First-principles data

Q: What does r2SCAN+SOC give for CsAgCl3 (I4/mmm) (remark: doubtful)?
A: The density of states N(E) averaged over approximately EF ± 0.4 eV is 0.228 states/eV per atom.

Task: estimate the HSE06 hybrid DFT result for Mn₃GeC (No. 140) (remark: doubtful).
Answer: density of states N(E) averaged over approximately EF ± 0.4 eV 0.330 states/eV per atom, spin polarisation in the vicinity of the Fermi level -37.74 % and largest local magnetic moment (spin contribution) 3.841 μB

Q: What does AM05 give for a neutral vacancy on the vanadium sublattice (14-fold site) in V₆Al₂C (No. 71) (supercell size: 36 atoms)?
A: The density of states N(E) averaged over approximately EF ± 0.4 eV is 0.829 states/eV per atom.

Q: What does vdW-DF-cx give for a neutral Al-on-Au antisite defect (9-fold site) in Sr₂Au₂Al (No. 12) (supercell size: 30 atoms)?
A: The density of states N(E) averaged over approximately EF ± 0.4 eV is 0.619 states/eV per atom.

Q: What does GGA-PBEsol give for Pd substituting for Rh (next to 6 Rh and 6 Ru) in Ru3RhPt (P3m1) (16.7% Pd)?
A: The density of states N(E) averaged over approximately EF ± 0.4 eV is 1.077 states/eV per atom.

Q: What does r2SCAN meta-GGA give for a Pb-for-Al substitution in Cu₄Al (No. 198) (12.5% Pb-doped)?
A: The density of states N(E) averaged over approximately EF ± 0.4 eV is 0.235 states/eV per atom.

Q: What does SOGGA give for ordered W₁.₅Mo₀.₅C (No. 10)?
A: The density of states N(E) averaged over approximately EF ± 0.4 eV is 0.514 states/eV per atom.

Q: What does BEEF-vdW give for a neutral Ti vacancy (4-fold site) in Ti5Ni4P4 (P-1) (26-atom cell)?
A: The density of states N(E) averaged over approximately EF ± 0.4 eV is 0.763 states/eV per atom.

Q: What does GGA-PBEsol give for Ti substituting for Ga in MnGa4 (R-3m) (1 in 24)?
A: The density of states N(E) averaged over approximately EF ± 0.4 eV is 0.463 states/eV per atom, the spin polarisation in the vicinity of the Fermi level is -0.74 %, the total magnetization of the cell is 0.181 μB and the largest local magnetic moment (spin contribution) is 0.888 μB.

Task: estimate the DFT-LDA result for a Ti-for-Yb substitution in YbCo₂ (No. 227) (25% Ti-doped).
Answer: density of states N(E) averaged over approximately EF ± 0.4 eV 2.903 states/eV per atom, spin polarisation in the vicinity of the Fermi level -25.18 %, total magnetization of the cell 3.593 μB and largest local magnetic moment (spin contribution) 0.524 μB

Task: estimate the vdW-DF-C09 result for CaLaPd₂P₂ (No. 12).
Answer: density of states N(E) averaged over approximately EF ± 0.4 eV 0.307 states/eV per atom

Task: estimate the DFT-LDA result for ordered Hf₀.₂₅Zr₀.₇₅Se₀.₂₅Te₁.₇₅ (No. 6).
Answer: density of states N(E) averaged over approximately EF ± 0.4 eV 0.305 states/eV per atom

Q: What does r2SCAN+SOC give for ordered CaRh₂In₀.₅Ga₁.₅ (No. 115)?
A: The density of states N(E) averaged over approximately EF ± 0.4 eV is 0.385 states/eV per atom.

Task: estimate the r2SCAN meta-GGA result for a Si-for-Pd substitution in L12 TiPd₃ (No. 221) (sublattice concentration 1/24).
Answer: density of states N(E) averaged over approximately EF ± 0.4 eV 1.018 states/eV per atom

Q: What does r2SCAN meta-GGA give for a Sb-for-Al substitution in fluorite-type PtAl₂ (No. 225) (sublattice concentration 1/16)?
A: The density of states N(E) averaged over approximately EF ± 0.4 eV is 0.370 states/eV per atom.

Task: estimate the HSE06 hybrid DFT result for a neutral vacancy on the Ti sublattice (13-fold site) in Ti₆FeIn₂ (No. 189) (supercell size: 27 atoms).
Answer: density of states N(E) averaged over approximately EF ± 0.4 eV 0.651 states/eV per atom

Task: estimate the r2SCAN+SOC result for a neutral vacancy on the Zn sublattice (site 1 of 2) in Hf₄CuZn₃ (No. 123) (supercell size: 32 atoms).
Answer: density of states N(E) averaged over approximately EF ± 0.4 eV 0.800 states/eV per atom

Task: estimate the DFT-LDA result for a neutral vacancy on the N sublattice (site 3 of 3) in Zr₄N₃ (No. 160) (supercell size: 28 atoms).
Answer: density of states N(E) averaged over approximately EF ± 0.4 eV 0.504 states/eV per atom

Q: What does r2SCAN+rVV10 give for Hf₃RhCo₂ (No. 123)?
A: The density of states N(E) averaged over approximately EF ± 0.4 eV is 0.555 states/eV per atom, the spin polarisation in the vicinity of the Fermi level is 44.25 % and the largest local magnetic moment (spin contribution) is 1.506 μB.

Task: estimate the OFR2 result for Ca₂ZrPd₉ (No. 123).
Answer: density of states N(E) averaged over approximately EF ± 0.4 eV 0.674 states/eV per atom

Task: estimate the GGA-PBEsol result for CsAgF3 (I4/mcm).
Answer: density of states N(E) averaged over approximately EF ± 0.4 eV 0.251 states/eV per atom

Task: estimate the GGA-PBEsol result for a Ge-for-Al substitution (4-fold site) in ordered YCu₂Ga₀.₅Al₁.₅ (No. 21) (sublattice concentration 1/9).
Answer: density of states N(E) averaged over approximately EF ± 0.4 eV 0.468 states/eV per atom

Q: What does GGA-PBEsol give for Pt₆Ga₈Ge (No. 148)?
A: The density of states N(E) averaged over approximately EF ± 0.4 eV is 0.200 states/eV per atom, the modulus of rigidity (Hill average) is 43.72 GPa, the isotropic Young's modulus in the Voigt–Reuss–Hill (VRH) scheme is 119.7 GPa, the c11 is 194.5 GPa, the c12 is 120.8 GPa and the c13 is 127.7 GPa.

Task: estimate the HSE06 hybrid DFT result for a Pb-for-Ga substitution in CaRh₃Ga₂ (No. 191) (sublattice concentration 1/12).
Answer: density of states N(E) averaged over approximately EF ± 0.4 eV 0.369 states/eV per atom